Calculated properties

Compound  Symmetry  Functional  Result
Gd3Y5O12  P1  r²SCAN  ⟨q_Bader⟩(Gd) 2.12 e; ⟨q_Bader⟩(Y) 2.21 e; ⟨q_Bader⟩(O) -1.45 e
NpS2I2  C2/m  r2SCAN+rVV10  ⟨q_Bader⟩(Np) 1.91 e; ⟨q_Bader⟩(S) -0.44 e; ⟨q_Bader⟩(I) -0.52 e
CuAsF5  C2/c  r2SCAN+U+rVV10  ⟨q_Bader⟩(Cu) 1.46 e; ⟨q_Bader⟩(As) 2.09 e; ⟨q_Bader⟩(F) -0.71 e
Ba3UO6  P21/c  r²SCAN  ⟨q_Bader⟩(Ba) 1.58 e; ⟨q_Bader⟩(U) 2.93 e; ⟨q_Bader⟩(O) -1.28 e